Computed values

GFN1-xTB (tight binding) gives GaAlP₂ in P3m1 (under biaxial strain of -2.4% in the (112̄0) plane) an energy relative to the unstrained cell of 11.14 meV/atom and a mean in-plane stress, positive in tension of -3.432 GPa.
PET-OMat-S (machine-learned potential) predicts that PdAg₃Au₂Sn₂ in Pm (under biaxial strain of -0.5% in the (010) plane) has an energy relative to the unstrained cell of 0.300 meV/atom and a mean in-plane stress, positive in tension of -0.523 GPa.
MACE-MPA-0 (machine-learned potential) gives cristobalite-type GeO₂ in P4₁2₁2 (under biaxial strain of +2% in the (001) plane) an energy relative to the unstrained cell of 1.948 meV/atom and a mean in-plane stress, positive in tension of 0.977 GPa.
DFT (PBE) predicts that Sn₄Ge₉Si₃ in Cm (under biaxial strain of -3% in the (100) plane) has an energy relative to the unstrained cell of 20.45 meV/atom and a mean in-plane stress, positive in tension of -4.370 GPa.
PET-MAD-S 1.6 (machine-learned potential) gives TiTa₂Si₆ in C222 (ε_[100] = +1.6%, uniaxial) an energy relative to the unstrained cell of 3.153 meV/atom and a uniaxial stress, positive in tension of 4.527 GPa.
DFT (PBEsol) predicts that a two-dimensional crystal of ZrTiS₂Se₂ (ε = +2% along the shortest lattice translation, zero transverse strain) has an energy relative to the unstrained cell of 2.258 meV/atom and a uniaxial stress, positive in tension of 1.266 N/m.
PET-OMat-S (machine-learned potential) gives YRu₂P₂ in I4/mmm (ε_[001] = +2%, uniaxial) an energy relative to the unstrained cell of 3.730 meV/atom and a uniaxial stress, positive in tension of 3.341 GPa.
MACE-MPA-0 (machine-learned potential) gives MgCd₃Zn₄O₈ in P3m1 (+1% uniaxial deformation along [0001], cell otherwise fixed) an energy relative to the unstrained cell of 0.792 meV/atom and a uniaxial stress, positive in tension of 1.812 GPa.
MACE-MPA-0 (machine-learned potential) gives rutile (TiO₂) (ε_[001] = -1%, uniaxial) an energy relative to the unstrained cell of 1.166 meV/atom and a uniaxial stress, positive in tension of -3.511 GPa.
hybrid DFT (HSE06) gives Tl₈C₄Te₂SeS in R3m (under biaxial strain of -2% in the (112̄0) plane) (remark: doubtful: it includes the strain energy of another functional's geometry) an energy relative to the unstrained cell of -1.155 meV/atom.
MACE-MPA-0 (machine-learned potential) predicts that EuIn₂As₂ in P6₃/mmc (ε_[11̄00] = +2%, uniaxial) has an energy relative to the unstrained cell of 2.182 meV/atom and a uniaxial stress, positive in tension of 1.223 GPa.
MACE-MPA-0 (machine-learned potential) predicts that Ge₉Si₇ in P3m1 (under biaxial strain of +1% in the (101̄0) plane) has an energy relative to the unstrained cell of 2.222 meV/atom and a mean in-plane stress, positive in tension of 1.599 GPa.
PET-OMat-S (machine-learned potential) predicts that TiVO4 in P-421m (+1% uniaxial strain along [110]) has an energy relative to the unstrained cell of 1.194 meV/atom and a uniaxial stress, positive in tension of 3.615 GPa.
PET-MAD-S 1.6 (machine-learned potential) gives In2Ga2AlAs5 in R3m (+2% uniaxial strain along [1-100]) an energy relative to the unstrained cell of 2.693 meV/atom and a uniaxial stress, positive in tension of 1.722 GPa.
DFT (PBE) gives NaY₂ScS₄ in C2/m (ε_[010] = +3%, uniaxial) an energy relative to the unstrained cell of 5.665 meV/atom and a uniaxial stress, positive in tension of 2.963 GPa.
DFT (LDA) gives Ga₃AlAs₄ in P3m1 (ε_[0001] = +2.4%, uniaxial) an energy relative to the unstrained cell of 5.849 meV/atom and a uniaxial stress, positive in tension of 3.479 GPa.